First-principles data

| formula | symmetry | case | measured | theory | remark | result |
|---|---|---|---|---|---|---|
| potassium cadmium tin sulfide (K2CdSnS4) | C2 | +1.6% axial strain along [010] at fixed cross-section | - | DFT (PBEsol) | without LO-TO splitting | highest Γ-point phonon frequency 343 cm⁻¹ |
| barium vanadium nickel phosphide (BaVNiP2) | I-4m2 | (110) in-plane biaxial strain of -0.8% | - | DFT (PBEsol) | without LO-TO splitting | highest Γ-point phonon frequency 424 cm⁻¹ |
| hafnium lead oxide (HfPbO4) | Cmmm | - | - | MS-B86bl | - | calculated lowest direct band-gap energy E_dir 0.963 eV |
| KAgNaIrH6 | F-43m | - | - | DFT-LDA | - | average high-frequency dielectric constant 5.052; long-wavelength index of refraction (isotropic average) 2.248; Δn (ne − no) 0.000 |
| intermetallic TaRhPt2 | P4/mmm | - | - | MS-PBEl | doubtful: it includes the strain energy of another functional's geometry | formation energy -0.73 eV per atom |
| LaRu2Si2N | I4/mmm | - | - | SevenNet-l3i5 (machine-learned potential) | without LO-TO splitting | highest Γ-point phonon frequency 909 cm⁻¹ |
| strontium titanium fluoride (SrTiF5) | C2/c | under 3 GPa pressure | - | r2SCANh | - | highest spin magnetic moment among all atomic sites 0.756 μ_B |
| RuNi3Si8 | Pm-3m | - | - | hybrid DFT (HSE06) | - | DOS near EF (about ±0.4 eV) 0.170 states/eV per atom |
| In2 S1 Sn1 Te2 | P3m1 | - | - | DFT (r2SCAN) | without LO-TO splitting | highest Γ-point phonon frequency 172 cm⁻¹ |
| Sn2Ge3S2Se3 | R3m | at 2 GPa | - | B1WC | doubtful | calculated E_gap 0.53 eV |
| Au2 Mg1 Mn1 N2 Ni4 | I4/mmm | - | - | DFT (r2SCAN) | not the ground state | formation energy -0.28 eV per atom |
| Ge1 Hg1 Li2 S2 Te2 | C2 | - | - | optPBE-vdW | - | calculated lowest direct band-gap energy E_dir 0.812 eV |
| Al3 B1 N2 Sb2 | Cm | - | - | DFT-LDA | - | formation energy -0.40 eV per atom |
| hcp Au | P63/mmc | - | Au (fcc, Fm-3m): Debye temperature = 165 K (0 K, calorimetric); Au (phase not stated): transverse speed of sound = 1200 m/s (from measured elastic properties) | DFT (PBEsol) | - | aggregate shear-wave velocity VS 1.254 km/s; Debye temperature from elastic constants 164.8 K |
| magnesium cadmium sulfide (MgCd2S3) | P-3m1 | (0001) in-plane biaxial strain of +1.5% | - | DFT-LDA | - | total energy per atom referenced to zero strain 3.639 meV/atom; average in-plane normal stress (+ tensile, − compressive) 2.068 GPa |
| BiInSb2S6 | R3m | - | - | r2SCAN+D3(BJ) | - | formation energy -0.48 eV per atom |